Calculations on a Ga atom (neighbours O at 1.82, 1.84, 1.84 and 1.95 Å; nearest metal Ga at 2.89 Å; 3.9 Å from the defect) at an O vacancy (charge +1; the missing O was bonded to 2 Ga and 1 Zn; nearest metals Ga at 1.8 Å, Zn at 2.0 Å, Ga at 2.7 Å, Ga at 3.5 Å and Ga at 3.6 Å) in gallium zinc oxide (amorphous, 1 Ga per 1 Zn) with r²SCAN (remark: not checked against measurements; a learned potential made the glass; this method's Ga and In couplings were 30 to 70% too small in two measured radicals; the isotropic part lacks core polarization; this form is never the stable one in HSE06) yield an isotropic ⁶⁹Ga hyperfine coupling of 19.8 MHz, a principal ⁶⁹Ga hyperfine value (smallest in size) of 19.1 MHz, a principal ⁶⁹Ga hyperfine value (middle in size) of 20.0 MHz and a principal ⁶⁹Ga hyperfine value (largest in size) of 20.3 MHz.
Calculations on an O atom (neighbours In at 2.06 Å (which has 5 O), In at 2.09 Å (5 O), In at 2.15 Å (5 O)) in a-InGaZnO (In:Ga:Zn = 3:1:1) (melt-quench model no. 1, without defects) with LAK ΔSCF on r2SCAN geometries (remark: not checked against measurements; a learned potential made the glass) yield a core-level O 1s binding-energy shift (relative to its element's mean in the defect-free film) of -0.06 eV.
With HSE06 on r2SCAN geometries, we obtain for an O atom (bonded to 4 In; 2.96 Å from the defect) at interstitial H (charge +1; as a hydroxyl; nearest metals In at 2.7 Å, In at 2.7 Å, In at 2.9 Å, Ga at 2.9 Å and In at 3.0 Å) in indium gallium oxide (amorphous, 1 In per 1 Ga) (remark: such values missed their lab check; a learned potential made the glass) a quadrupole coupling C_Q of ¹⁷O of 1.52 MHz.
Calculations on a Ga atom (bonded to 4 O at 1.77 to 1.88 Å) in a-InGaZnO (In:Ga:Zn = 5:1:3) (melt-quench model no. 2, without defects) with r²SCAN (remark: such values missed their lab check; a learned potential made the glass; the sign means little, as η is near 1) yield a quadrupole coupling C_Q of ⁷¹Ga of -17.7 MHz and a field-gradient asymmetry η of 0.90.
Calculations on a B atom (bonded to 3 F, and to N of the surface) of intact adsorbed BF3 on clean (100) surface of TiN (surface coverage 0.86 nm⁻²) with r2SCAN+rVV10 yield a shortest bond length B-F of 1.38 Å, a longest bond length B-F of 1.45 Å, a bond length B-N (to the surface) of 1.53 Å and a height above the adsorbate-free surface's top heavy atom of 1.6 Å.
With r2SCAN+rVV10, we obtain for Ni single atom + V_S(top) + V_S(bottom), nearest pair, in free-standing 1T-SnS2 monolayer (transition state for permeation through the layer) a distance from the sheet's mid-plane of 0.34 Å, a Bader charge of Ni of 0.01 e, a Hirshfeld moment of Ni of 0.00 μB, a net spin moment of 0 μB, a shortest Ni-S distance of 2.15 Å and a shortest Ni-Sn distance of 2.42 Å.
Calculations on an O atom (neighbours Zn at 1.96 Å (which has 4 O), Zn at 2.05 Å (4 O), In at 2.07 Å (5 O), Zn at 2.36 Å (5 O), Zn at 2.44 Å (5 O)) in indium zinc oxide (amorphous, 1 In per 3 Zn) (pristine, quenched model 2, 1 eV broadening, energies calibrated against the measured ZnO peak) with LAK with a full core hole on r2SCAN geometries (remark: not checked against measurements; a learned potential made the glass) yield a peak cross-section of the O K-edge absorption (1st of 3 peaks) of 0.88 Mb, a peak cross-section of the O K-edge absorption (2nd of 3 peaks) of 0.39 Mb and a peak cross-section of the O K-edge absorption (3rd of 3 peaks) of 0.39 Mb.
Calculations on the transition state of the gas-phase ligand exchange MoF6 + AlI3 → MoF5I + AlFI2 (singlet path, step 1 of 2) with ωB97X-V yield a magnitude of the imaginary frequency of 61 cm-1 and a total Hirshfeld charge on the first reactant's atoms of 0.22 e.
With HSE06 (relaxed in HSE06), we obtain for fluorine substituting for oxygen in amorphous indium gallium zinc oxide (In:Ga:Zn = 3:2:1) (O site originally coordinated by Ga (2.00 Å) and three In (2.15, 2.17, 2.23 Å), EF at the CBM, referenced to ½F2 and ½O2) (remark: a learned potential made the glass; not checked against measurements; one site in one model; includes a lasting rearrangement of the glass) a formation energy (charge -1) of 0.22 eV.
With PBE0-D3(BJ)//ωB97X-D3(BJ), we obtain for gaseous MoEtCl4⁻ (triplet, anion of: tetrachloro(ethyl)molybdenum) (remark: the singlet is spin-contaminated, so the true gap is probably about twice this) an electronic energy of the singlet relative to the triplet of 0.37 eV.
Calculations on the reaction Ru(C6H6)(chd·H)* + H2 → RuH(C6H6)(chd·H)* + H* (with that H on an atom that held the fragment, and then RuC12H16 leaves to the gas) on amorphous SiO2 with 4.1 OH per nm², carrying the product of O-H* + Ru(C6H6)(chd) → O-Ru(C6H6)(chd·H)* (supercell area 1.45 nm², p_gas = 10 Pa) with transition-state theory on ωB97M-V//r2SCAN+rVV10 (remark: not checked against measurements; a lower path may exist; an upper limit; one patch of a glass that a learned potential made; the precursor's own reaction is doubtful; the reference surface relaxed to a lower form; the slab has a lower form; with estimated vibrations) yield a log10 of the net rate per site in s⁻¹, ignoring competing reactions (150 °C) of -6.2, a log10 of the net rate per site in s⁻¹, ignoring competing reactions (250 °C) of -3.6, a log10 of the net rate per site in s⁻¹, ignoring competing reactions (350 °C) of -2.2 and a log10 of the net rate per site in s⁻¹, ignoring competing reactions (450 °C) of -1.3.
Calculations on the protonolysis reaction SiCl(CH3)3(g) + HCOOH(g) → SiCl(CH3)2(OCHO)(g) + CH4(g) with ωB97X-D3(BJ) yield a Si-C distance (reacting bond in the first reactant) of 1.86 Å, a Si-C Mayer bond order (reacting bond in the first reactant) of 1.15, a Hirshfeld charge on the Si in the first reactant of 0.39 e, a H-O distance (reacting bond in the second reactant) of 0.97 Å and a H-O Mayer bond order (reacting bond in the second reactant) of 0.95.
With HISS, we obtain for the O-site N dopant in low-density a-InGaZnO4 (5.24 g/cc) (at the oxygen site bound to zinc at 1.86 and 1.89 Å and to indium at 2.05 Å before defect formation) (remark: a learned potential made the glass; not checked against measurements, and a related check on crystals missed; one site in one model) a transition level below conduction band (+1/-1) of 1.30 eV and a transition level above valence band (+1/-1) of 2.17 eV.
With transition-state theory on rev-vdW-DF2//r2SCAN+rVV10, we obtain for the reaction H* + H* → H2(g) (recombinative desorption) with one atom from each of two neighbouring top atoms that aren't dimerised (GeH-H and GeH-H) on strained Ge(001)-2x1:H (+1.5% in-plane, negative for compression) (lateral cell area of 2.64 nm²) (remark: r2SCAN+rVV10 missed its lab check on barriers; a lower path may exist) a log10 of the rate constant of crossing the barrier in s⁻¹ (300 °C) of -0.1, a log10 of the rate constant of crossing the barrier in s⁻¹ (400 °C) of 2.2 and a log10 of the rate constant of crossing the barrier in s⁻¹ (500 °C) of 4.0.
Calculations on SrCd2Ga2 (I4/mmm) (cell and coordinates from the r²SCAN meta-GGA) with PBEsol + Boltzmann transport with a constant mean free path (remark: the same calculation in r2SCAN missed its lab check) yield an ordinary weak-field Hall coefficient at 295 K (negative if electron-like) (field along a) of 2.17 ×10⁻¹⁰ m³/C, an ordinary weak-field Hall coefficient at 295 K (negative if electron-like) (field along c) of 0.875 ×10⁻¹⁰ m³/C and an ordinary weak-field Hall coefficient at 295 K (negative if electron-like) (averaged over directions) of 1.74 ×10⁻¹⁰ m³/C.
Calculations on the gas-phase dissociative ionization e⁻ + SiH3Et → SiH2Et + H⁺ + 2 e⁻ with PBE0-D3(BJ)//ωB97X-D3(BJ) (remark: not checked against measurements) yield a thermochemical threshold energy at 0 K of 17.36 eV.